Simulation summary

Compound; Case; Theory; Remark; Result
aqueous reaction in which H2O2 combined with HF oxidizes the silicon–silicon bond of Si(SiH3)2F-SiH3 (a molecular model of silicon); 3 further explicit waters, etchant at 1 mol/L, its parts already together, multistep oxidation; ωB97M-V/SMD//B3LYP-D4; this method missed its lab check; "Gibbs energy barrier at 25 °C (largest rise from the reactants or any minimum reached first) 87.8 kJ/mol; log10 of the Eyring rate per bond in s⁻¹ (25 °C, 1 mol/L of preassociated etchant) -2.6"
aqueous Si–H oxidation of SiH(OH)2-H with peracetic acid as the oxidant; 3 further explicit waters, etchant at 1 mol/L, multistep oxidation; LC-ωPBE-D3(BJ)/SMD//B3LYP-D4; this method missed its lab check; "Gibbs energy barrier at 25 °C (largest rise from the reactants or any minimum reached first) 113.9 kJ/mol; log10 of the Eyring rate per bond in s⁻¹ (25 °C, 1 mol/L of etchant) -7.2"
the aqueous cleavage of the Si-N bond of SiF2-NH in the ring SiF2NH(SiH2NH) (a cluster model of silicon nitride) by water (helped by H3PO4); 3 further explicit waters, etchant at 1 mol/L, an alternative to the lowest path found, associative path; r2SCAN-D4/SMD//B3LYP-D4; "this method missed its lab check; ωB97M-V's Si-N barriers are far below those from measured etch rates"; Gibbs energy barrier at 25 °C (largest rise from the reactants or any minimum reached first) 80.2 kJ/mol
the aqueous cleavage of the Si-N bond of Si(NH2)3-NHSiH3 (a cluster model of silicon nitride) by water (helped by H3PO4); 3 further explicit waters, etchant at 1 mol/L, associative path; LC-ωPBE-D3(BJ)/SMD//B3LYP-D4; "this method missed its lab check; probably overstates the barrier, as another protonated group would leave first; a lower path may exist; ωB97M-V's Si-N barriers are far below those from measured etch rates"; "Gibbs energy barrier at 25 °C (largest rise from the reactants or any minimum reached first) 40.2 kJ/mol; log10 of the Eyring rate per bond in s⁻¹ (25 °C, 1 mol/L of etchant) 5.7"